DFT results

Within PBEsol ΔSCF on r2SCAN+rVV10 geometries, a surface Si atom (bonded to 3 Si, and to Co of the adsorbate; level with the adsorbate-free surface's top heavy atom) beside the adsorbed product of the step Si-H* + CoCp(CO)2 → Si-Co(CO)2* + CpH on hydrogen-passivated Si(100)-2×1 surface with a single H on every dimer atom (surface coverage 0.85 nm⁻²) (remark: its lab check passed, but had no case like this; the product may have lower forms) is found to have a Si 2p3/2 BE (vs. E_vac of the adsorbate-free surface, one-point calibration to experiment) of 104.23 eV and a ΔBE(Si 2p3/2) vs. the substrate peak of 0.24 eV.
A Si atom (bonded to 3 Cl and Si, and to N of the surface; one of 2 alike) of intact adsorbed Si2Cl6 on bare (0001) face of beta-Si3N4 (surface coverage 0.67 nm⁻²) was studied in PBEsol ΔSCF on r2SCAN+rVV10 geometries (remark: its lab check passed, but had no case like this; the surface is metastable, as it has a lower form; partly dissociated, with a bond stretched by over 18%; at best metastable, as a reacted form is lower), where its Si 2p3/2 BE (vs. E_vac of the adsorbate-free surface, one-point calibration to experiment) equals 107.61 eV and its ΔBE(Si 2p3/2) vs. the substrate peak equals 0.88 eV.